Computed values

Crystal; Space group; System; Method; Result
Ba3Lu2O6; I4/mmm; -; DFT-HSE06; "calculated minimum direct energy gap 3.891 eV; median ħω of optical transitions 9.889 eV"
PtPd2NiGe4; Pm; +3% uniaxial strain along [001]; WC; "electronic density of states near the Fermi level (within about 0.2 eV) 0.331 states/eV per atom; strain energy per atom 4.864 meV atom⁻¹; uniaxial stress σ (positive in tension) 3.099 GPa"
calcium tin telluride (CaSnTe2); P4/mmm, tetragonal; -; vdW-DF-cx; lowest q = 0 optical phonon frequency ν_opt (minus sign if imaginary) 21.93 cm⁻¹
Ru-Co-Ni-Al compound RuCo2NiAl4; P4/mmm, tetragonal; -2.4% equibiaxial strain in (100); DFT-PBEsol; magnetic moment per atom 0.0 μB/atom
W-Ni-Ga compound WNi2Ga; P4/mmm, tetragonal; -; MS2; average volume per atom 12 Å³/atom
Ti-Co-Pd compound Ti6CoPd; Pm-3, cubic; -; DFT-HSE06; formation energy -0.1 eV atom⁻¹
Nb-Mo-Co compound NbMoCo6; P-6m2, hexagonal; -; DFT-r2SCAN; average volume per atom 11 Å³/atom
indium thallium hydride (InTlH6); Fm-3m, cubic; -; RPA@r²SCAN; formation energy 0.6 eV atom⁻¹
thallium niobium oxide (TlNbO4); P2/c, monoclinic; lattice parameters set to InNbO4 values; DSH; calculated minimum direct energy gap 4.618 eV
lanthanum gold oxide (LaAuO2); Pnnm, orthorhombic; -; DFT-r2SCAN; formation energy -2.3 eV atom⁻¹
Ti-V-Sn compound Ti2VSn; Cmcm, orthorhombic; -; MACE-MPA-0 (machine-learned potential); average volume per atom 17 Å³/atom
ordered Ti0.75Zr0.25S0.75Se1.25; Cm, monoclinic; at 2 GPa; r²SCAN+D3(BJ); average volume per atom 21 Å³/atom